Calculated properties

ωB97X-D3(BJ) run on transition state for the gas-phase protolysis reaction ZrCl3F + HF → ZrCl2F2 + HCl, singlet pathway finished: forming H–Cl bond length = 1.51 Å, forming-bond H-Cl Mayer BO = 0.54
ωB97X-D3(BJ) run on transition state for the gas-phase protolysis reaction WH(O)2Cl + H2 → WH2(O)2 + HCl, singlet pathway finished: forming H–Cl bond length = 1.43 Å, forming-bond H-Cl Mayer BO = 0.61